We ran r2SCAN+rVV10 on Ag<sub>2</sub>SiTe<sub>3</sub> (Imm2, no. 44) and found that its total magnetic moment per atom is 0.00 μB/atom.